Computed values

According to r2SCAN, the (100) surface of CdSn4Te5 [I4/mmm] (8.8 Å film) has an electron affinity (EA) of 4.0 eV. According to r2SCAN, the (11-20) surface of Cd3Zn2Se2Te3 [R3m] (8.7 Å film) has an electron affinity (EA) of 3.8 eV. According to HSE06, a sheet of GeS (remark: doubtful) has an electron affinity (EA) of 3.8 eV. At the PBEsol level, a (100) slab of strontium trisulfide (SrS3) [P-42_1m] (10.0-Å-thick slab) shows an electron affinity (EA) of 4.0 eV. According to r2SCAN+rVV10, a (100) slab of YAgSe2 [P-42_1m] (16.6-Å-thick slab) has an electron affinity (EA) of 4.5 eV. According to r2SCAN, a (11-20) slab of Cd4SnS3Te2 [R3m] (8.3-Å-thick slab) has an electron affinity (EA) of 3.7 eV. According to vdW-DF3-opt1, a (111) slab of K2Pt [Fm-3m] (8.6-Å-thick slab) has an electron affinity (EA) of 1.8 eV. According to r2SCAN+D3(BJ)-ATM, a (001) slab of MgSi2O5 [Cmcm] (9.6-Å-thick slab) has an electron affinity (EA) of 3.5 eV. According to HSE06, the (001) surface of BiTeS [C2/m] (16.9 Å film) has an electron affinity (EA) of 4.0 eV. At the optB86b-vdW level, a (010) slab of CdHgZnSe3 [Cm] (4.2-Å-thick slab) shows an electron affinity (EA) of 4.1 eV. According to mBEEF, a (11-20) slab of HgZn2S3 [R3m] (7.8-Å-thick slab) has an electron affinity (EA) of 4.2 eV. At the HSE06+D3(BJ) level, a 2D slab of PVS4 [C2/m] (layer count 2) (remark: doubtful) shows an electron affinity (EA) of 5.4 eV.